DFT results

With scalar-relativistic r2SCAN, we obtain for a neutral He atom interacting with a neutral Ag atom in vacuum (lowest electronic state found, unrestricted calculation) an expectation value of S² (2.2 Å apart) of 0.75, an expectation value of S² (2.4 Å apart) of 0.75, an expectation value of S² (2.6 Å apart) of 0.75 and an expectation value of S² (2.8 Å apart) of 0.75. With ωB97M(2)//PBE0-D3(BJ), we obtain for the gas-phase reaction SiH(OMe)3 → SiH(OMe)2 + OMe (remark: not checked against measurements) a bond dissociation enthalpy at 298 K of 510.3 kJ/mol. Calculations on a freestanding 3 nm thick membrane with (100) surface orientation, made of NiAl (nickel monoaluminide) [Pm-3m, No. 221] (21-layer slab, Al-terminated on both sides) with r²SCAN (remark: this method missed its lab check on elements' work functions) yield a work function of 3.91 eV. Calculations on the reaction Si-H + HF → Si-F + H2 of one molecule with one Si-H bond in hydrogenated amorphous silicon nitride (SiN:H) with 20% H (modelled as Si44N62H26) (at one 1.47 Å bond picked as typical, with the attacked Si bonded to H at 1.47, N at 1.74, N at 1.75 and N at 1.77 Å, and the leaving H to 1 Si, at the transition state) with r2SCAN+rVV10 (remark: the glass is a bond-switching model) yield a Bader charge of the attacked Si of 3.05 e, a Bader charge of the leaving H of -0.34 e, a Bader charge of the molecule's F of -0.79 e and a Bader charge of the transferred H of 0.28 e. With r²SCAN, we obtain for a Zn atom (neighbours O at 1.95, 1.98, 1.98 and 1.99 Å; H at 1.94 Å; nearest metal Ga at 2.95 Å; 1.94 Å from the defect) at interstitial H (charge 0; as H on metal; nearest metals Zn at 1.8 Å, Zn at 1.9 Å, Ga at 2.5 Å, Zn at 2.8 Å and Ga at 3.2 Å) in amorphous phase of InGaZnO4 (3 K/ps quench) (remark: a learned potential made the glass; the structure isn't a minimum in HSE06; this form is never the stable one in HSE06) a net s spin on the atom (in its PAW sphere) of -0.006 electrons, a net p spin on the atom (in its PAW sphere) of -0.001 electrons and a net d spin on the atom (in its PAW sphere) of 0.057 electrons. Calculations on the vacancy left by removing one Al atom from the Al/Zr-terminated (001) surface of CrB-type ZrAl (bulk-terminated surface) with PBEsol (remark: the same calculation in r2SCAN missed its lab check on pure metals' adatoms; this ideal face wouldn't be stable in equilibrium) yield a migration barrier (along [100]) of 0.87 eV and an activation energy of diffusion, formation plus migration (along [100], stoichiometric crystal at 300 °C) of 1.53 eV. Calculations on a Ga dangling bond (backed by three N) with added OH near the interface of SiO2 on the polar faces of GaN (0.7 Å into the GaN from interface 1, the Ga face, (0001), of GaN against SiO2) with HSE06 (remark: one site in one model; the defect moves or rebonds away from this site) yield a net spin moment (charge state +1) of 1 μB and a largest Hirshfeld spin of one atom, on Ga (charge state +1) of 0.50 μB. Calculations on gas-phase GeH2(OH)2 fragmentation yielding GeH2(OH) and OH with r2SCAN-D4//ωB97X-D3(BJ) (remark: not checked against measurements) yield a bond dissociation energy at 0 K of 4.27 eV. Calculations on gaseous YCl3(C2H4) (name: trichloro(ethylene)yttrium) with r2SCAN-D4//ωB97X-D3(BJ) (remark: not checked against measurements) yield a vertical ionization energy of 10.26 eV, a vertical electron affinity of 1.08 eV, an adiabatic electron affinity of 1.98 eV and an anion vertical detachment energy of 2.80 eV. Calculations on t-Hf0.5Zr0.5O2:Ga (P42/nmc) with 6.25% Ga on the cation sublattice and 1.56% charge-compensating V_O on the O sublattice (on a (001) polar-phase template at -3% epitaxial strain, in its own energetically favored orientation, one Hf15Zr15Ga2O63 quasirandom configuration) with r2SCAN+rVV10 yield a volume per cation site of 32.46 Å³ and a mean in-plane stress (positive if tensile) of -8.4 GPa. With rev-vdW-DF2, we obtain for *MoOI2 → *MoI2 + *O on Mo3Si(110) (Si-terminated) (remark: the saddle has no imaginary mode on a rigid slab) a Mo-O distance in the transition state (breaking bond) of 2.15 Å, a net Bader charge on the adsorbate in the transition state of -1.39 e and a zero-point correction to the forward barrier of -0.02 eV. Calculations on a H_i-Ag_Si pair in elemental silicon-I (charge +1, spin 1/2, about C1 symmetry, nucleus: Si with 4 Si at 2.33 to 2.36 Å, 6.14 Å from the atom with the most spin) with HSE06 yield a net spin on the atom (in its Voronoi cell) of 0.031 electrons, a net s spin on the atom (in its PAW sphere) of 0.001 electrons, a net p spin on the atom (in its PAW sphere) of 0.011 electrons and a net d spin on the atom (in its PAW sphere) of 0.002 electrons.